Simulation summary

At the r²SCAN+rVV10 level, a surface Pd atom (bonded to 9 Pd, and to C of the adsorbate; 0.2 Å above the adsorbate-free surface's top heavy atom) beside the adsorbed product of the step AlMe3 → AlMe2* + Me* on clean Pd(111) (0.95 nm⁻² coverage) (remark: the product may have lower forms) shows a shortest Pd–Pd bond length of 2.72 angstrom, a longest Pd–Pd bond length of 2.87 angstrom and a Pd–C bond length to the adsorbate of 2.04 angstrom.